- LaNbMnGe2 [#119]: HSE06 (remark: doubtful: it includes the strain energy of another functional's geometry) formation energy -0.6 eV per atom
- perovskite SrHfS3 [#62]: r2SCAN formation energy -2.1 eV per atom
- Al2SeSTe [Cc]: WC formation energy -0.8 eV per atom
- BaIrCu [C2/m]: rVV10 (remark: doubtful: it includes the strain energy of another functional's geometry) formation energy -0.2 eV per atom
- KAuI4 [#14]: HSE06 formation energy -0.7 eV per atom
- Fe2NiZnN [#123]: vdW-DF-cx (remark: doubtful: it includes the strain energy of another functional's geometry) formation energy -0.2 eV per atom
- Ir3Rh3Al8 [#6]: r²SCAN+rVV10 (remark: doubtful: it includes the strain energy of another functional's geometry) formation energy -0.9 eV per atom
- Zr3Ti3Sn2Si [P-62m]: r²SCAN+D3(BJ)-ATM formation energy -0.7 eV per atom
- RbInP [C2/m]: r²SCAN+rVV10+SOC formation energy -0.5 eV per atom
- Sc2Al3Si2 [#12]: BEEF-vdW formation energy -0.5 eV per atom
- GaAl2As3 [Cmc21]: LAK (remark: doubtful: it includes the strain energy of another functional's geometry) formation energy -0.5 eV per atom
- Sn8Se7S [#1]: r²SCAN+rVV10 formation energy -0.5 eV per atom
- Sn2Ge2SeS5 [#4]: r²SCAN-L (remark: doubtful: it includes the strain energy of another functional's geometry) formation energy -0.4 eV per atom
- YSc2In2N5 [#139]: vdW-DF3-opt2 (remark: doubtful: it includes the strain energy of another functional's geometry) formation energy -1.2 eV per atom
- MgPb7Se4S4 [Cm]: r2SCAN formation energy -0.8 eV per atom
- Mg2Pd3Zn [#123]: PET-OMat-S (machine-learned potential) formation energy -0.7 eV per atom
- Ti3CuGa3 [#12]: MS1 (remark: doubtful: it includes the strain energy of another functional's geometry) formation energy -0.4 eV per atom
- ZnAs2F12 [#2]: rVV10 formation energy -2.2 eV per atom
- Ba2SiGeTe6 [#1]: r2SCAN formation energy -0.9 eV per atom
- Cs2BeO2 [#12]: HSE06 formation energy -1.8 eV per atom
- Y3PtPd2In3 [#189]: r2SCAN formation energy -1.0 eV per atom
- WMo2Cr [P4/mmm]: HSE06 (remark: doubtful: it includes the strain energy of another functional's geometry) formation energy 0.3 eV per atom
- HfTiCrSi2 [#65]: r2SCAN formation energy -0.6 eV per atom
- SrCuBiS3 [#11]: PBEsol+D3(BJ) (remark: doubtful: it includes the strain energy of another functional's geometry) formation energy -1.1 eV per atom
- InGa2AlS6 [C2/c]: LDA (remark: doubtful: it includes the strain energy of another functional's geometry) formation energy -0.9 eV per atom
- Ti10Ga6C [P-31m]: AM05 formation energy -0.6 eV per atom
- CsLiZrF6 [#149]: HSE06 formation energy -3.6 eV per atom
- Sc4Pb3Ge5 [Cm]: optPBE-vdW formation energy -0.3 eV per atom
- ZrI2Cl [#38]: r²SCAN+D3(BJ) formation energy -1.6 eV per atom
- LaAgZn2 [#62]: SevenNet-l3i5 (machine-learned potential) formation energy -0.4 eV per atom
- Sr2Ca [#139]: PET-MAD-S 1.6 (machine-learned potential) formation energy 0.0 eV per atom
- La2Ir4InGa3 [#115]: WC formation energy -0.6 eV per atom